Computed values

## amorphous InGaZnO4 of low density (5.24 g/cm³), H atom (neighbours Ga at 1.57 Å (which has 3 O); nearest O at 2.40 and 2.65 Å) at interstitial H (charge -1; as H on metal; nearest metals Ga at 1.6 Å, Ga at 2.5 Å, In at 2.7 Å, Ga at 3.2 Å and Ga at 3.8 Å)
r2SCAN results
remark: such values missed their lab check, which had only other elements; a learned potential made the glass; usually not the lowest form at this charge
²H NMR quadrupolar coupling parameter C_Q: 0.077 MHz
quadrupolar asymmetry: 0.02

## amorphous SiO2 with 4.1 OH per nm², reaction O-H* + SiMe3(NHSiMe3) → O-SiMe2(NHSiMe3)* + CH4 (first ligand exchange), 1.45 nm² cell
transition-state theory on HSE06-D3(BJ)//r2SCAN+rVV10 results
remark: r2SCAN+rVV10 missed its lab check on barriers; one patch of a glass that a learned potential made
log10 of the first-order rate constant in s⁻¹ for barrier crossing from the adsorbed state at 100 °C: -7.1
log10 of the first-order rate constant in s⁻¹ for barrier crossing from the adsorbed state at 200 °C: -2.7
log10 of the first-order rate constant in s⁻¹ for barrier crossing from the adsorbed state at 300 °C: 0.1
log10 of the first-order rate constant in s⁻¹ for barrier crossing from the adsorbed state at 400 °C: 2.2